{"compound": "SrLa2SnO6", "space_group": "R3, No. 146", "system": "R3 ordering, 67% unlike pairs", "method": "AM05", "remark": "doubtful: it includes the strain energy of another functional's geometry", "total energy with respect to the R3 configuration with 71% unlike-atom pairs [meV atom⁻¹]": -4.530}
{"compound": "AcCd2BiO6", "space_group": "R3, No. 146", "system": "R3 ordering, 40% unlike pairs", "method": "B1WC", "remark": "doubtful: it includes the strain energy of another functional's geometry", "total energy with respect to the R3 configuration with 71% unlike-atom pairs [meV atom⁻¹]": 38.75}
{"compound": "LiBi2NbO6", "space_group": "R3, No. 146", "system": "R3 ordering, 67% unlike pairs", "method": "PET-MAD-S 1.6 (machine-learned potential)", "remark": "doubtful: a label or description may not fit the structure that was computed", "total energy with respect to the R3 configuration with 71% unlike-atom pairs [meV atom⁻¹]": 65.31}